Computed values

Compound & Space group & Case & Method & Remark & Result \\
\hline
CaLiSn & I4/mmm, tetragonal & - & OFR2 & - & D(E) averaged from about 0.2 eV below to about 0.2 eV above E$_F$ 0.609 states/eV per atom \\
InB$_4$P$_5$ & R3m, rhombohedral & - & DFT (PBEsol) & - & D(E) averaged from about 0.2 eV below to about 0.2 eV above E$_F$ 0.161 states/eV per atom \\
SrMgCo$_2$Si$_2$ & P-3m1, trigonal & - & DFT (r2SCAN) & - & D(E) averaged from about 0.2 eV below to about 0.2 eV above E$_F$ 0.381 states/eV per atom; spin polarization near the Fermi level 15.17 %; maximum local spin moment 0.654 μB \\
Ti6AgSn & P-6m2 & - & HISS & doubtful: the average over energy may be far from the value at the Fermi level itself, and can even change the other way & D(E) averaged from about 0.2 eV below to about 0.2 eV above E$_F$ 0.693 states/eV per atom \\
HfZr$_2$MoN$_4$ & P2/m, monoclinic & - & hybrid DFT (HSE06) & - & D(E) averaged from about 0.2 eV below to about 0.2 eV above E$_F$ 0.161 states/eV per atom \\
ZnTaN$_2$ & P4/mmm, tetragonal & constrained to the MgTaN$_2$ lattice & hybrid DFT (HSE06) & - & D(E) averaged from about 0.2 eV below to about 0.2 eV above E$_F$ 0.160 states/eV per atom; avg. Fermi velocity v$_F$ 9.939 10⁵ m/s \\
Co$_2$FePd$_5$ & I4/mmm, tetragonal & - & WC & - & D(E) averaged from about 0.2 eV below to about 0.2 eV above E$_F$ 0.974 states/eV per atom; spin polarization near the Fermi level -71.66 %; maximum local spin moment 3.236 μB \\
Ti2Cu3 & C2/m & - & DFT (PBEsol) & - & D(E) averaged from about 0.2 eV below to about 0.2 eV above E$_F$ 0.752 states/eV per atom; Hill-averaged shear modulus G$_H$ 48.89 GPa; polycrystalline Young's modulus (Hill) 132.0 GPa; VRH Poisson's ratio 0.350; polycrystalline longitudinal sound velocity 5.460 km s⁻¹; polycrystalline shear wave velocity 2.624 km s⁻¹ \\
Y$_2$NiZnC & P4/mmm, tetragonal & - & r2SCAN+rVV10 & - & D(E) averaged from about 0.2 eV below to about 0.2 eV above E$_F$ 0.774 states/eV per atom \\
RhSn$_2$ & Fm-3m, cubic & (001)-plane biaxial strain: -2% & N12 & - & D(E) averaged from about 0.2 eV below to about 0.2 eV above E$_F$ 0.372 states/eV per atom; avg. Fermi velocity v$_F$ 8.386 10⁵ m/s; elastic strain energy 7.986 meV per atom; mean biaxial stress (tension positive) -3.114 GPa \\
HfCu$_2$ & I4/mmm, tetragonal & - & hybrid DFT (HSE06) & - & D(E) averaged from about 0.2 eV below to about 0.2 eV above E$_F$ 0.228 states/eV per atom; avg. Fermi velocity v$_F$ 3.729 10⁵ m/s \\
Mn$_2$InGe & I4mm, tetragonal & - & AM05 & doubtful: the result may owe much to the strain of another method's geometry & D(E) averaged from about 0.2 eV below to about 0.2 eV above E$_F$ 0.723 states/eV per atom; avg. Fermi velocity v$_F$ 3.759 10⁵ m/s; spin polarization near the Fermi level -22.00 %; maximum local spin moment 3.253 μB \\